Compound, Symmetry, Case, Functional, Maximum power factor divided by relaxation time at 300 K [×10¹⁰ W/(m K² s)], Maximum power factor divided by relaxation time at 600 K [×10¹⁰ W/(m K² s)], Maximum power factor divided by relaxation time at 900 K [×10¹⁰ W/(m K² s)]
wolframite InTaO4, P2/c, holes, HSE06 + spin-orbit coupling, 21, 36, 40